formula; space group; method; result
GeIrTe4; C2/m; r2SCAN+rVV10; "unscreened plasma energy of the conduction electrons 3.69 eV; lowest unscreened intraband plasma energy over electric-field directions 3.05 eV; lowest plasmon excitation energy 18.57 eV; total solar absorptance of an opaque surface 44 %; T_vis of a 10 nm film 22 %; spectral width of the hyperbolic regime 0.00 eV"
ScZr2Zn5; I4/mmm; DFT (r2SCAN); "unscreened plasma energy of the conduction electrons 3.25 eV; lowest unscreened intraband plasma energy over electric-field directions 2.51 eV; lowest plasmon excitation energy 14.51 eV; total solar absorptance of an opaque surface 45 %; T_vis of a 10 nm film 21 %; spectral width of the hyperbolic regime 0.00 eV"
Sr2Mg4Ge3Si; P-4m2, no. 115; DFT (r2SCAN); "unscreened plasma energy of the conduction electrons 4.44 eV; lowest unscreened intraband plasma energy over electric-field directions 0.70 eV; lowest plasmon excitation energy 1.68 eV; width of the transparent window on the high-energy side of the plasmon 0.00 eV; total solar absorptance of an opaque surface 49 %; T_vis of a 10 nm film 31 %"
SrPt2Si; P6_222, no. 180; DFT (r2SCAN); "unscreened plasma energy of the conduction electrons 2.89 eV; lowest plasmon excitation energy 13.34 eV; total solar absorptance of an opaque surface 49 %; T_vis of a 10 nm film 35 %; spectral width of the hyperbolic regime 0.00 eV; mean interband ε″ (800–2500 nm) 25"
Y6Ga2S3; C2/m; DFT (r2SCAN); "unscreened plasma energy of the conduction electrons 2.17 eV; lowest unscreened intraband plasma energy over electric-field directions 2.04 eV; lowest plasmon excitation energy 13.46 eV; −ε_1/ε_2 at 633 nm 0.01; total solar absorptance of an opaque surface 53 %; T_vis of a 10 nm film 42 %"
Pd8GaTe2; Immm, no. 71; DFT (r2SCAN); "unscreened plasma energy of the conduction electrons 3.15 eV; lowest unscreened intraband plasma energy over electric-field directions 2.74 eV; −ε_1/ε_2 at 633 nm 0.19; total solar absorptance of an opaque surface 41 %; T_vis of a 10 nm film 25 %; spectral width of the hyperbolic regime 0.00 eV"
Ti4InAlN2; P-6m2, no. 187; DFT (r2SCAN); "unscreened plasma energy of the conduction electrons 3.46 eV; lowest unscreened intraband plasma energy over electric-field directions 2.79 eV; lowest plasmon excitation energy 14.78 eV; total solar absorptance of an opaque surface 47 %; T_vis of a 10 nm film 21 %; spectral width of the hyperbolic regime 0.00 eV"
Sc3Ni4; R-3, no. 148; DFT (r2SCAN); "unscreened plasma energy of the conduction electrons 2.83 eV; lowest unscreened intraband plasma energy over electric-field directions 2.67 eV; lowest plasmon excitation energy 13.75 eV; −ε_1/ε_2 at 633 nm 0.18; total solar absorptance of an opaque surface 40 %; T_vis of a 10 nm film 26 %"